compound, symmetry, method, remark, DOS near E_F (about ±0.2 eV) [states/eV per atom]
TaCoGe, P6_3mc, SOGGA11, "doubtful: the average over energy may be far from the value at the Fermi level itself, and can even change the other way", 0.244